## HfNBr/SnS bilayer
HSE06 with r2SCAN's spin-orbit shift results
calculated band gap of SnS: 2.126 eV
calculated band gap of HfNBr: 2.972 eV

## Pt3Sn/3C-SiC(110)
r2SCAN with HSE06 band edges results
remark: this method failed its lab check
n-type SBH: 0.39 eV
p-type SBH: 1.83 eV